Relaxed structures from a DFT study of Mg on B's site next to a vacancy of N in BN (F-43m)

They can include metastable forms and reference structures, such as a clean host or a free molecule. Learned potentials proposed many of the starting structures, and made any amorphous part.

A periodic cell (B127MgN127, charge +1, net moment 1 μB), relaxed in r2SCAN:
255
Lattice="-7.2192 7.2192 7.2192 7.2192 -7.2192 7.2192 7.2192 7.2192 -7.2192" pbc="T T T"
B 7.236 5.446 -5.382
B 5.413 7.226 -5.412
N 8.124 4.518 -4.506
N 6.319 6.321 -4.508
N 4.514 8.121 -4.514
B 3.607 3.61 -3.602
B 7.219 3.613 -3.597
B 5.413 5.417 -3.602
N 4.51 2.706 -2.705
N 8.119 2.708 -2.706
N 2.708 4.51 -2.708
N 6.318 4.513 -2.705
N 9.921 4.508 -2.705
N 4.514 6.315 -2.708
N 2.706 8.125 -2.704
B 3.607 1.804 -1.8
B 7.218 1.806 -1.801
B 10.827 1.81 -1.806
B 1.806 3.61 -1.804
B 5.416 3.608 -1.799
B 9.022 3.609 -1.802
B 3.615 5.409 -1.8
B 7.22 5.416 -1.8
B 1.804 7.22 -1.783
B 5.413 7.218 -1.804
B 3.609 9.019 -1.81
N 4.511 0.902 -0.901
N 8.12 0.903 -0.904
N 11.73 0.904 -0.904
N 2.707 2.706 -0.902
N 6.318 2.706 -0.902
N 9.926 2.708 -0.903
N 0.905 4.509 -0.903
N 4.518 4.506 -0.902
N 8.122 4.513 -0.901
N 2.727 6.297 -0.899
N 6.317 6.316 -0.902
N 4.514 8.119 -0.903
N 2.711 9.923 -0.906
N 0.992 8.032 -0.796
B 0 0.012 0.004
B 3.612 0.003 0.002
B 7.218 -0.001 0.001
B 10.826 0.007 0.001
B 1.803 1.808 -0.001
B 5.417 1.802 0.002
B 9.025 1.805 0.001
B 0.002 3.611 -0.003
B 3.613 3.607 0
B 7.221 3.607 0.002
B 1.812 5.407 0.001
B 5.417 5.411 0
B 9.02 5.412 0.002
B 0.042 7.188 -0.001
B 3.617 7.211 0.001
B 7.216 7.22 -0.001
B 1.835 8.981 -0.001
B 5.412 9.022 -0.003
B 3.613 10.822 -0.007
B 0.142 10.992 0.164
N 0.904 -0.896 0.908
N -0.901 0.904 0.904
N 2.702 0.905 0.898
N 6.317 0.899 0.9
N 9.928 0.902 0.9
N 0.903 2.708 0.903
N 4.513 2.706 0.902
N 8.124 2.707 0.9
N -0.902 4.511 0.902
N 2.71 4.507 0.905
N 6.318 4.511 0.902
N 0.903 6.292 0.927
N 4.517 6.314 0.905
N 2.731 8.121 0.927
N 6.316 8.121 0.903
N 0.888 9.929 0.896
N -0.904 11.732 0.904
B 3.617 -1.802 1.808
B 10.825 -1.802 1.808
B 1.81 0.011 1.811
B 5.414 -0.008 1.797
B 9.019 0.004 1.811
B 0 1.81 1.807
B 3.605 1.802 1.794
B 7.224 1.799 1.805
B 10.834 1.809 1.8
B 1.801 3.611 1.802
B 5.421 3.603 1.801
B 9.032 3.61 1.797
B 0.002 5.404 1.809
B 3.606 5.418 1.797
B 7.221 5.418 1.794
B -1.824 7.193 1.829
B 1.808 7.215 1.806
B 5.412 7.222 1.802
B -0.008 9.032 1.819
B 3.62 9.021 1.809
B -1.803 10.827 1.826
B 1.831 10.848 1.829
N 2.704 -0.902 2.708
N 6.313 -0.923 2.687
N 9.926 -0.903 2.707
N 0.905 0.907 2.712
N 4.487 0.901 2.683
N 8.118 0.906 2.708
N -0.902 2.708 2.707
N 2.706 2.709 2.708
N 6.32 2.704 2.703
N 9.946 2.71 2.687
N -2.703 4.515 2.704
N 0.899 4.508 2.713
N 4.51 4.514 2.706
N 8.122 4.537 2.683
N -0.905 6.318 2.708
N 2.706 6.318 2.71
N 6.315 6.317 2.708
N -2.713 8.119 2.713
N 0.896 8.128 2.702
N 4.516 8.124 2.713
N -0.906 9.929 2.712
N 2.706 9.928 2.708
N -2.705 11.729 2.705
B 3.612 -3.608 3.613
B 7.218 -3.609 3.609
B 1.81 -1.799 3.62
B 5.414 -1.812 3.602
B 9.019 -1.799 3.614
B 0.003 0.008 3.618
B 3.608 -0.004 3.606
B 7.197 0.001 3.61
B 10.823 0.004 3.614
B -1.806 1.805 3.609
B 1.804 1.809 3.614
B 5.415 1.762 3.579
B 9.023 1.826 3.61
B -3.603 3.61 3.602
B -0.003 3.609 3.611
B 3.585 3.628 3.583
B 7.262 3.609 3.579
B -1.807 5.412 3.613
B 1.794 5.42 3.605
B 5.395 5.439 3.583
B -3.616 7.214 3.62
B -0.004 7.223 3.61
B 3.603 7.23 3.605
B 7.215 7.22 3.614
B -1.809 9.024 3.622
B 1.8 9.028 3.61
N 6.21 0.812 4.422
N 8.211 2.813 4.422
N 4.511 -4.511 4.512
N 8.12 -4.513 4.513
N 6.317 -2.71 4.509
N 0.905 -0.898 4.516
N 4.487 -0.927 4.511
N 8.118 -0.901 4.515
N -0.901 0.903 4.513
N 2.712 0.908 4.518
N -2.705 2.707 4.509
N 0.901 2.708 4.515
N 4.519 2.71 4.526
N -4.488 4.537 4.511
N -0.904 4.513 4.512
N 2.701 4.518 4.51
N 6.314 4.505 4.526
N -2.703 6.322 4.515
N 0.898 6.321 4.509
N 4.506 6.323 4.51
N 8.115 6.311 4.518
N -4.517 8.118 4.516
N -0.904 8.124 4.513
N 2.703 8.126 4.509
B 5.25 3.774 5.272
B 7.218 -5.411 5.415
B 5.417 -3.608 5.412
B 3.605 -1.815 5.412
B 7.224 -1.804 5.409
B 1.804 0.004 5.419
B 5.415 -0.031 5.372
B -0.004 1.806 5.415
B 3.595 1.813 5.422
B -1.807 3.607 5.412
B 1.792 3.613 5.414
B 9.054 3.609 5.372
B -3.599 5.418 5.412
B -0.005 5.416 5.414
B 3.577 5.447 5.398
B 7.211 5.428 5.422
B -5.419 7.22 5.419
B -1.804 7.22 5.417
B 1.796 7.227 5.411
B 5.41 7.231 5.414
Mg 6.973 2.05 5.659
N 8.119 -6.316 6.318
N 6.318 -4.512 6.315
N 4.513 -2.708 6.316
N 2.706 -0.901 6.319
N 6.32 -0.907 6.313
N 0.901 0.905 6.318
N 4.519 0.916 6.319
N -0.903 2.706 6.315
N 2.702 2.71 6.32
N -2.707 4.511 6.316
N 0.9 4.513 6.315
N 4.511 4.513 6.318
N 8.107 4.505 6.319
N -4.514 6.317 6.319
N -0.903 6.316 6.316
N 2.703 6.321 6.314
N 6.314 6.321 6.32
B 5.416 -5.409 7.217
B 3.613 -3.61 7.217
B 5.421 -1.809 7.212
B 3.585 -0.026 7.238
B 1.792 1.805 7.223
B -0.006 3.608 7.217
B 3.589 3.608 7.218
B -5.389 5.439 7.238
B -1.805 5.411 7.217
B 1.797 5.417 7.22
B 5.416 5.435 7.218
B 5.25 1.662 7.383
N 4.518 -4.511 8.115
N 2.71 -2.704 8.117
N 0.899 -0.897 8.117
N 4.51 -0.904 8.124
N 2.701 0.9 8.127
N 6.314 0.916 8.115
N -2.707 2.706 8.121
N 0.9 2.706 8.123
N 4.511 2.709 8.123
N -4.511 4.514 8.124
N -0.903 4.506 8.115
N 2.709 4.51 8.119
N -2.71 6.314 8.117
N 0.903 6.315 8.12
N 4.514 6.315 8.119
B 5.417 -3.61 9.02
B 3.606 -1.813 9.027
B 1.794 -0.005 9.03
B -0.005 1.804 9.026
B -1.805 3.607 9.02
B 1.797 3.61 9.027
B -0.005 5.409 9.019
B 3.577 1.788 9.056
N 2.706 -0.9 9.927
N 0.898 0.899 9.931
N -0.903 2.706 9.926
N 2.703 2.705 9.931
N -2.71 4.507 9.923
N 0.903 4.51 9.925
B 1.808 -1.803 10.825
B -1.804 1.808 10.83
B 1.796 1.802 10.837
N -0.904 0.903 11.734

A periodic cell (B127MgN127, charge +1, net moment 1 μB), relaxed in HSE06:
255
Lattice="-7.1926 7.1926 7.1926 7.1926 -7.1926 7.1926 7.1926 7.1926 -7.1926" pbc="T T T"
B 7.045 5.228 -5.228
N 4.493 4.494 -4.494
N 8.093 4.494 -4.494
N 6.305 6.293 -4.502
N 4.469 8.093 -4.47
B 7.176 3.566 -3.566
B 5.368 5.378 -3.573
N 4.498 2.698 -2.697
N 8.089 2.693 -2.693
N 6.291 4.491 -2.692
N 4.495 6.293 -2.696
N 2.692 8.09 -2.692
B 3.597 1.803 -1.803
B 7.189 1.791 -1.791
B 10.794 1.795 -1.794
B 5.389 3.591 -1.789
B 8.991 3.594 -1.792
B 3.593 5.394 -1.795
B 7.192 5.392 -1.787
B 1.796 7.19 -1.797
B 5.397 7.19 -1.798
B 3.601 8.981 -1.803
N 1.006 0.991 -0.991
N 4.49 0.894 -0.894
N 8.09 0.899 -0.899
N 11.689 0.897 -0.896
N 2.722 2.723 -0.901
N 6.29 2.694 -0.896
N 9.887 2.699 -0.9
N 4.5 4.501 -0.897
N 8.09 4.495 -0.898
N 2.697 6.294 -0.9
N 6.295 6.293 -0.899
N 0.899 8.092 -0.897
N 4.498 8.089 -0.902
N 2.701 9.885 -0.902
N 0.9 11.695 -0.887
B 3.61 -0.007 0.007
B 7.195 0 0
B 10.788 0.006 -0.006
B 1.799 1.831 -0.042
B 5.395 1.795 0.003
B 8.991 1.8 0
B 3.601 3.608 -0.003
B 7.191 3.595 0.004
B 1.795 5.394 -0.003
B 5.395 5.397 0.002
B 0 7.19 0
B 3.597 7.189 -0.001
B 1.801 8.98 -0.001
B 0.006 10.775 0.007
Mg 0.239 -0.239 0.24
N 4.499 -0.901 0.901
N 8.091 -0.897 0.897
N 11.683 -0.896 0.896
N 2.69 0.887 0.9
N 6.293 0.897 0.899
N 9.887 0.902 0.899
N 0.895 2.702 0.896
N 4.496 2.697 0.9
N 8.09 2.698 0.899
N 2.696 4.497 0.898
N 6.293 4.496 0.899
N 0.897 6.294 0.897
N 4.494 6.294 0.898
N -0.897 8.092 0.899
N 2.697 8.091 0.897
N 0.901 9.886 0.901
N -0.888 11.695 0.9
N -0.991 0.991 1.007
B 3.616 -1.796 1.796
B 7.197 -1.796 1.796
B 10.784 -1.791 1.791
B 5.405 0.001 1.801
B 8.991 0.003 1.795
B 12.554 0.042 1.799
B -0.042 1.831 1.799
B 3.62 1.825 1.815
B 7.195 1.797 1.796
B 10.781 1.806 1.798
B 1.791 3.601 1.791
B 5.397 3.599 1.799
B 8.988 3.6 1.797
B -0.003 5.394 1.795
B 3.592 5.396 1.795
B 7.19 5.398 1.799
B -1.797 7.19 1.796
B 1.795 7.188 1.796
B 5.393 7.193 1.799
B -0.001 8.98 1.801
B 3.598 8.984 1.798
B 1.796 10.769 1.796
B 1.965 0.147 1.965
N 4.493 -2.695 2.695
N 8.091 -2.691 2.691
N 2.698 -0.901 2.699
N 6.294 -0.897 2.698
N 9.888 -0.898 2.696
N 0.9 0.887 2.691
N 4.5 0.902 2.702
N 8.092 0.9 2.697
N -0.901 2.723 2.722
N 2.698 2.699 2.699
N 6.295 2.692 2.692
N 9.884 2.701 2.699
N 0.897 4.497 2.696
N 4.492 4.493 2.692
N 8.09 4.497 2.695
N -0.9 6.294 2.697
N 2.69 6.294 2.691
N 6.29 6.294 2.694
N -2.692 8.09 2.692
N 0.897 8.091 2.698
N 4.493 8.093 2.695
N -0.902 9.885 2.702
N 2.694 9.892 2.695
B 3.599 -3.599 3.599
B 7.196 -3.59 3.59
B 10.781 -3.599 3.599
B 1.796 -1.796 3.616
B 5.401 -1.798 3.599
B 8.989 -1.795 3.592
B 0.006 -0.007 3.61
B 3.627 0.016 3.627
B 7.196 0.001 3.598
B 10.777 0.003 3.601
B -1.803 1.803 3.598
B 1.815 1.825 3.62
B 5.404 1.803 3.601
B 8.991 1.795 3.593
B -0.003 3.608 3.601
B 3.598 3.604 3.599
B 7.19 3.592 3.584
B -1.796 5.394 3.593
B 1.795 5.396 3.592
B 5.386 5.394 3.589
B -0.001 7.189 3.598
B 3.59 7.189 3.59
B -1.804 8.981 3.601
B 1.798 8.984 3.599
N 4.494 -4.495 4.495
N 8.094 -4.475 4.475
N 2.694 -2.695 4.493
N 6.292 -2.695 4.493
N 9.892 -2.692 4.492
N 0.901 -0.901 4.499
N 4.499 -0.897 4.499
N 8.091 -0.898 4.495
N -0.895 0.894 4.49
N 2.701 0.902 4.501
N 6.297 0.902 4.499
N -2.698 2.698 4.498
N 0.9 2.697 4.496
N 4.495 2.695 4.495
N 8.092 2.697 4.495
N -4.494 4.494 4.493
N -0.898 4.501 4.501
N 2.691 4.493 4.492
N 6.292 4.47 4.47
N -2.697 6.293 4.495
N 0.897 6.294 4.495
N 4.475 6.291 4.475
N -4.471 8.093 4.47
N -0.903 8.089 4.499
N 2.695 8.093 4.493
B 7.212 -5.393 5.393
B 5.398 -3.601 5.398
B 8.991 -3.588 5.386
B 3.598 -1.798 5.401
B 7.192 -1.798 5.393
B 1.801 0.001 5.406
B 5.402 0.003 5.402
B 0.003 1.795 5.395
B 3.601 1.803 5.404
B 7.195 1.798 5.397
B -1.789 3.591 5.389
B 1.799 3.599 5.397
B 5.389 3.595 5.39
B 9.008 3.573 5.368
B -3.573 5.378 5.368
B 0.002 5.397 5.396
B 3.588 5.394 5.386
B 7.15 5.394 5.361
B -1.798 7.19 5.397
B 1.798 7.193 5.393
B 5.393 7.173 5.393
N 6.202 6.186 6.202
N 6.296 -4.496 6.296
N 4.493 -2.695 6.292
N 8.091 -2.694 6.29
N 2.697 -0.897 6.295
N 6.294 -0.897 6.294
N 0.899 0.897 6.294
N 4.498 0.902 6.297
N -0.896 2.694 6.29
N 2.692 2.692 6.295
N 6.298 2.703 6.298
N -2.692 4.491 6.291
N 0.899 4.496 6.293
N 4.469 4.47 6.292
N -4.502 6.293 6.305
N -0.899 6.293 6.295
N 2.694 6.294 6.29
B -5.228 5.228 7.046
B 5.393 -5.393 7.213
B 3.59 -3.59 7.196
B 7.187 -3.596 7.187
B 1.795 -1.796 7.197
B 5.393 -1.798 7.193
B 0 0 7.196
B 3.597 0.001 7.197
B -1.791 1.791 7.189
B 1.796 1.797 7.195
B 5.397 1.798 7.196
B -3.566 3.566 7.176
B 0.004 3.595 7.192
B 3.584 3.592 7.19
B -1.787 5.392 7.192
B 1.799 5.398 7.19
B 5.361 5.394 7.151
N 4.475 -4.475 8.094
N 2.69 -2.691 8.092
N 6.29 -2.694 8.091
N 0.897 -0.897 8.092
N 4.494 -0.898 8.092
N -0.899 0.899 8.09
N 2.697 0.9 8.092
N -2.694 2.693 8.089
N 0.899 2.698 8.09
N 4.495 2.697 8.092
N -4.494 4.494 8.093
N -0.898 4.495 8.09
N 2.695 4.497 8.09
B 5.386 -3.588 8.991
B 3.592 -1.795 8.99
B 1.795 0.003 8.992
B 0 1.8 8.991
B 3.593 1.795 8.992
B -1.792 3.594 8.991
B 1.797 3.6 8.988
B 5.368 3.573 9.008
N 4.492 -2.692 9.892
N 2.696 -0.898 9.888
N 0.898 0.902 9.887
N -0.9 2.699 9.888
N 2.699 2.701 9.884
B 3.598 -3.599 10.781
B 1.791 -1.791 10.784
B -0.006 0.006 10.789
B 3.601 0.003 10.777
B -1.795 1.795 10.794
B 1.798 1.806 10.781
N 0.895 -0.896 11.683
N -0.897 0.897 11.689
B 1.799 0.042 12.554

A periodic cell (B127MgN127), relaxed in HSE06:
255
Lattice="-7.1926 7.1926 7.1926 7.1926 -7.1926 7.1926 7.1926 7.1926 -7.1926" pbc="T T T"
B 7.154 5.305 -5.305
N 4.499 4.499 -4.499
N 8.101 4.486 -4.486
N 6.309 6.294 -4.503
N 4.469 8.096 -4.468
B 7.189 3.58 -3.58
B 5.388 5.39 -3.591
N 4.502 2.701 -2.701
N 8.091 2.693 -2.693
N 2.702 4.503 -2.703
N 6.296 4.495 -2.697
N 4.498 6.295 -2.699
N 2.69 8.092 -2.69
B 3.601 1.805 -1.805
B 7.192 1.794 -1.794
B 10.795 1.793 -1.793
B 5.395 3.597 -1.796
B 8.992 3.593 -1.792
B 3.598 5.396 -1.799
B 7.194 5.393 -1.793
B 1.796 7.193 -1.796
B 5.396 7.192 -1.799
B 3.596 8.989 -1.798
N 1.004 0.997 -0.997
N 4.492 0.897 -0.897
N 8.091 0.899 -0.898
N 11.687 0.896 -0.896
N 2.724 2.724 -0.903
N 6.292 2.696 -0.898
N 9.888 2.698 -0.898
N 4.503 4.502 -0.9
N 8.091 4.495 -0.898
N 2.698 6.294 -0.9
N 6.295 6.294 -0.899
N 0.898 8.092 -0.897
N 4.497 8.091 -0.9
N 2.698 9.889 -0.897
N 0.898 11.696 -0.883
B 3.6 -0.003 0.004
B 7.194 0 0
B 10.792 0.004 -0.004
B 1.802 1.822 -0.04
B 5.393 1.796 0.001
B 8.991 1.799 0.001
B 3.603 3.606 -0.005
B 7.192 3.596 0.002
B 1.796 5.393 -0.003
B 5.396 5.397 0
B 0 7.191 0
B 3.597 7.19 -0.001
B 1.799 8.986 0.001
B 0.003 10.785 0.004
Mg 0.231 -0.231 0.231
N 4.498 -0.902 0.902
N 8.092 -0.897 0.897
N 11.684 -0.895 0.895
N 2.689 0.883 0.898
N 6.293 0.897 0.898
N 9.887 0.902 0.9
N 0.895 2.701 0.895
N 4.494 2.695 0.898
N 8.09 2.698 0.899
N 2.696 4.496 0.896
N 6.292 4.495 0.899
N 0.897 6.294 0.897
N 4.495 6.293 0.898
N -0.897 8.092 0.898
N 2.697 8.091 0.898
N 0.902 9.887 0.902
N -0.883 11.696 0.898
N -0.997 0.997 1.004
B 3.612 -1.803 1.803
B 7.196 -1.796 1.796
B 10.79 -1.791 1.791
B 5.399 -0.001 1.799
B 8.992 0.003 1.796
B 12.563 0.04 1.802
B -0.041 1.822 1.802
B 3.601 1.804 1.803
B 7.193 1.796 1.796
B 10.781 1.807 1.802
B 1.791 3.595 1.791
B 5.393 3.595 1.796
B 8.987 3.601 1.799
B -0.003 5.393 1.796
B 3.592 5.393 1.794
B 7.19 5.396 1.8
B -1.796 7.193 1.796
B 1.795 7.189 1.796
B 5.394 7.192 1.799
B 0.001 8.986 1.799
B 3.6 8.985 1.8
B 1.803 10.773 1.803
B 1.887 0.038 1.888
N 4.498 -2.699 2.699
N 8.092 -2.69 2.69
N 2.706 -0.908 2.706
N 6.295 -0.898 2.698
N 9.889 -0.896 2.696
N 0.898 0.883 2.69
N 4.496 0.897 2.698
N 8.091 0.9 2.698
N -0.903 2.724 2.724
N 2.694 2.693 2.694
N 6.293 2.69 2.69
N 9.882 2.703 2.702
N -2.703 4.503 2.702
N 0.896 4.496 2.696
N 4.49 4.49 2.69
N 8.089 4.496 2.696
N -0.9 6.294 2.698
N 2.69 6.293 2.69
N 6.29 6.293 2.695
N -2.69 8.092 2.69
N 0.898 8.091 2.698
N 4.494 8.091 2.696
N -0.897 9.889 2.698
N 2.699 9.887 2.699
B 3.602 -3.602 3.602
B 7.198 -3.59 3.59
B 10.789 -3.593 3.593
B 1.803 -1.803 3.612
B 5.4 -1.8 3.6
B 8.992 -1.794 3.592
B 0.003 -0.003 3.6
B 3.613 0.003 3.613
B 7.195 0.001 3.597
B 10.779 0.005 3.603
B -1.805 1.805 3.601
B 1.803 1.804 3.601
B 5.396 1.798 3.596
B 8.989 1.799 3.598
B -0.005 3.606 3.603
B 3.593 3.596 3.593
B 7.187 3.59 3.586
B -1.8 5.396 3.598
B 1.794 5.393 3.592
B 5.385 5.391 3.589
B -0.001 7.19 3.597
B 3.59 7.187 3.59
B -1.798 8.989 3.596
B 1.799 8.985 3.6
N 4.497 -4.497 4.497
N 8.096 -4.472 4.472
N 2.699 -2.699 4.498
N 6.294 -2.695 4.495
N 0.902 -0.902 4.498
N 4.499 -0.899 4.5
N 8.092 -0.897 4.495
N -0.898 0.897 4.493
N 2.698 0.897 4.496
N 6.294 0.9 4.497
N -2.701 2.701 4.502
N 0.897 2.695 4.494
N 4.491 2.691 4.492
N 8.09 2.699 4.498
N -4.499 4.499 4.499
N -0.9 4.502 4.503
N 2.69 4.49 4.49
N 6.289 4.468 4.469
N -2.699 6.295 4.498
N 0.897 6.293 4.495
N 4.472 6.289 4.472
N -4.469 8.096 4.469
N -0.901 8.091 4.497
N 2.695 8.091 4.495
B 7.215 -5.393 5.393
B 5.4 -3.602 5.4
B 8.994 -3.589 5.386
B 3.6 -1.8 5.4
B 7.193 -1.799 5.394
B 1.799 -0.001 5.4
B 5.399 0.001 5.399
B 0 1.796 5.393
B 3.596 1.798 5.397
B 7.193 1.799 5.396
B -1.796 3.597 5.395
B 1.796 3.595 5.393
B 5.387 3.592 5.388
B 8.995 3.591 5.388
B -3.592 5.39 5.388
B 0 5.397 5.396
B 3.589 5.391 5.386
B 7.152 5.39 5.371
B -1.799 7.192 5.396
B 1.799 7.192 5.394
B 5.393 7.17 5.393
N 6.195 6.188 6.196
N 6.296 -4.495 6.296
N 4.494 -2.695 6.295
N 8.092 -2.695 6.29
N 2.697 -0.898 6.295
N 6.294 -0.898 6.294
N 0.898 0.897 6.293
N 4.497 0.9 6.295
N -0.898 2.696 6.292
N 2.69 2.69 6.293
N 6.295 2.7 6.295
N -2.697 4.495 6.296
N 0.898 4.495 6.292
N 4.469 4.468 6.29
N -4.503 6.294 6.309
N -0.9 6.294 6.296
N 2.694 6.293 6.29
B 5.393 -5.393 7.215
B 3.59 -3.59 7.198
B 7.189 -3.599 7.189
B 1.795 -1.796 7.196
B 5.394 -1.799 7.194
B 0 0 7.194
B 3.597 0.001 7.195
B -1.794 1.794 7.192
B 1.796 1.796 7.193
B 5.396 1.799 7.193
B -3.58 3.58 7.189
B 0.002 3.596 7.192
B 3.586 3.59 7.188
B -5.305 5.305 7.154
B -1.793 5.393 7.194
B 1.799 5.396 7.19
B 5.371 5.39 7.152
N 4.472 -4.472 8.096
N 2.69 -2.69 8.093
N 6.29 -2.695 8.093
N 0.897 -0.897 8.092
N 4.495 -0.897 8.092
N -0.899 0.899 8.091
N 2.698 0.9 8.091
N -2.693 2.693 8.092
N 0.899 2.698 8.09
N 4.498 2.699 8.09
N -4.487 4.486 8.101
N -0.898 4.495 8.091
N 2.696 4.496 8.089
B 5.385 -3.589 8.995
B 3.592 -1.794 8.992
B 1.796 0.003 8.992
B 0.001 1.799 8.992
B 3.598 1.799 8.989
B -1.792 3.593 8.992
B 1.799 3.601 8.987
B 5.388 3.591 8.996
N 2.696 -0.896 9.889
N 0.9 0.902 9.887
N -0.898 2.698 9.888
N 2.702 2.703 9.883
B 3.593 -3.593 10.789
B 1.791 -1.791 10.79
B -0.004 0.004 10.792
B 3.603 0.005 10.779
B -1.793 1.793 10.795
B 1.802 1.807 10.782
N 0.895 -0.895 11.685
N -0.897 0.896 11.688
B 1.802 0.04 12.564
